* MoCl4 + SiCl3 → MoCl3 + SiCl4 (abstraction, gas phase): transition-state theory with Eckart tunneling on ωB97M-V//ωB97X-D3(BJ) (remark: not checked against measurements; overstated, as the saddle lies below the reactants) log10 of the rate constant in cm³ molecule⁻¹ s⁻¹ (100 °C, high-pressure limit) -12.3, log10 of the rate constant in cm³ molecule⁻¹ s⁻¹ (200 °C, high-pressure limit) -13.0, log10 of the rate constant in cm³ molecule⁻¹ s⁻¹ (300 °C, high-pressure limit) -13.4, log10 of the rate constant in cm³ molecule⁻¹ s⁻¹ (400 °C, high-pressure limit) -13.7
* interstitial Y in a-Si:H with 10 at.% H, ensemble mean over amorphous models, lowest-energy site in each: DD-PBE0 on r2SCAN geometries (remark: not checked against measurements; a learned potential made the glass; charge or spin leaves the guest in some cells) transition level above valence band (+3/+2) 0.09 eV, transition level above valence band (+2/+1) 0.40 eV
* Zn2SiO4 glass, reaction Zn-O + HCl → Zn-Cl + H-O of one molecule with one Zn-O bond, one selected 1.92 Å bond with a low TS and a low product, the attacked Zn bonded to 4 O, the leaving O bonded to 1 Si and 2 Zn at 94° and 153° to the bond: PBE0-D3(BJ) on r2SCAN+rVV10 geometries (remark: a learned potential made the glass) calculated gap of the cell at Γ (before the molecule comes) 4.79 eV
* the gas-phase reaction CH2CHNCCH2 → CH2CN + CH2CH: r2SCAN+rVV10//PBE0-D3(BJ) (remark: not checked against measurements) reaction enthalpy at 298 K 268.2 kJ/mol
* carbon (Fd-3m, #227), substitutional Zn (Zn_C), net magnetization 2 μB (q = 0), 1 μB (q = -1): DD-r2SCAN (remark: the spin is unsure; such values missed their lab check) relaxation energy (charge 0, from the geometry of charge -1) 0.17 eV, Huang Rhys factor (charge 0, from the geometry of charge -1) 2.6, effective phonon energy (charge 0, along the 0/-1 configuration coordinate) 66 meV, relaxation energy (charge -1, from the geometry of charge 0) 0.17 eV, Huang Rhys factor (charge -1, from the geometry of charge 0) 2.5, effective phonon energy (charge -1, along the 0/-1 configuration coordinate) 69 meV
* quartz (silicon dioxide) (P3_221, #154), O-Zr pair (O_i–Zr_Si), total spin moment of 1 μB in the -1 charge state and 0 μB in the -2 charge state, with a metastable structure in the -1 charge state: HSE (remark: from an extrapolated curve; such barriers missed their lab check, and real ones can be far lower) classical capture barrier from the configuration-coordinate curves (hole capture at charge -2) 1.37 eV
* reaction of H3O⁺(aq) with the GeO model cluster Ge(OH)-OGeOH that hydrolyzes the Ge–O bond, 3 extra explicit H2O, [etchant] = 1 M, associative pathway: ωB97M-V/SMD//B3LYP-D4 (remark: this method missed its lab check; the change with temperature is unreliable) Gibbs energy barrier at 80 °C (largest rise from the reactants or any minimum reached first) 41.4 kJ/mol, log10 of the Eyring rate per bond in s⁻¹ (80 °C, 1 mol/L of etchant) 6.8, Gibbs energy barrier at 160 °C (largest rise from the reactants or any minimum reached first) 58.7 kJ/mol, log10 of the Eyring rate per bond in s⁻¹ (160 °C, 1 mol/L of etchant) 5.9
* gaseous Al(tBu), name: (tert-butyl)aluminium: binary-encounter-Bethe (BEB) theory on G0W0 levels//ωB97X-D3(BJ) (remark: this method missed its lab check) peak total electron-impact ionization cross section 16.1 Å²